First-principles data

We ran r2SCAN+rVV10 on a (1 0 0)-oriented monoclinic Bi(SO₃)F surface [P2₁/m, no. 11] and found that its E_vac − E_CBM (semilocal DFT) is 2.61 eV and its ionization potential (semilocal DFT) is 6.57 eV.

When a (011̄2)-oriented trigonal Cs₁₂HfSiTe₂F₁₆ surface [P3̄m1, no. 164] is calculated with r2SCAN+rVV10 (remark: the crystal distorts in a learned potential), the E_vac − E_CBM (semilocal DFT) is -0.35 eV and the ionization potential (semilocal DFT) is 2.33 eV.

When a (1 1 0)-oriented tetragonal Cs₃AuI₂ surface [P4/mmm, no. 123] is calculated with r2SCAN+rVV10, the E_vac − E_CBM (semilocal DFT) is 1.92 eV and the ionization potential (semilocal DFT) is 4.72 eV.

We ran r2SCAN+rVV10 on the (001) surface of In4Al2S9 [P21] and found that its E_vac − E_CBM (semilocal DFT) is 4.76 eV and its ionization potential (semilocal DFT) is 6.97 eV.